DFT results

| compound | symmetry | functional | result |
|---|---|---|---|
| CrB-type CuZr | - | GGA-PBEsol | average DOS within approximately ±0.2 eV of the Fermi level 0.919 states/eV per atom; structural energy difference relative to the Cm form 5.68 meV per atom |
| TiTaPt2Si4 | No. 10 | vdW-DF-cx | average DOS within approximately ±0.2 eV of the Fermi level 0.421 states/eV per atom |